When the reaction Ru(Me-amd)2(CO)2* → Ru(CH3NC(CH3)NCH2)(Me-amd)(CO)2* + H* on Ru(0001) precovered with 3.8 NH per nm² (1.59 nm² cell, Me-amd: N,N'-dimethylacetamidinate) is calculated with r2SCAN+rVV10//rev-vdW-DF2 (remark: the same calculation in rev-vdW-DF2 missed its lab check on clean surfaces' barriers; the clean surface was searched harder than the layer), the ΔE_TS relative to the clean surface (gas-phase reference for both) is 1.14 eV.
When HCOOH* → CHOH* + O* on EtCp-precovered Rh(111) (1.9 EtCp/nm²) (supercell area of 1.57 nm²) is calculated with RPBE//rev-vdW-DF2 (remark: the clean surface's cell may differ in width), the ΔE_TS relative to the clean surface (gas-phase reference for both) is -0.20 eV.
We ran r2SCAN+rVV10//rev-vdW-DF2 on the reaction HCOOH* → HCO* + OH* on Mo(110) precovered with 10.7 O per nm² (1.12 nm² cell) (remark: the same calculation in rev-vdW-DF2 missed its lab check on clean surfaces' barriers; the layer has a lower arrangement that the search missed; the barrier may be far too high, as the path may not begin at the reactant's lowest pose; counts from the reactant's rearranged layer; the top may be too high, as its layer is in a higher form than the reactant's) and found that its ΔE_TS relative to the clean surface (gas-phase reference for both) is 0.78 eV.